Simulation summary

crystal & system & theory & remark & C_Q (e²qQ/h) of ¹⁷O [MHz] \\
\hline
amorphous InGaZnO4 of low density (5.24 g/cm³) & O atom (bonded to 1 In and 2 Zn; to 1 In and 3 Zn without the defect; 3.81 Å from the defect) at interstitial H (charge -1; as H on metal; nearest metals In at 1.9 Å, In at 2.1 Å, Ga at 3.1 Å, Zn at 3.3 Å and Zn at 3.5 Å) & HSE06 on r2SCAN geometries & such values missed their lab check; a learned potential made the glass; usually not the lowest form at this charge & 2.66 \\